First-principles data

[r²SCAN+rVV10] perovskite compound CaTiO3, film orientation (111), biaxial strain 0%, space group Pnma (No. 62) (remark: not checked against measurements; its symmetry isn't settled): effective coordination number of Ti = 6, maximum displacement of titanium atoms from their ideal sites = 0.00 Å, maximum displacement of oxygen atoms from their ideal sites = 0.43 Å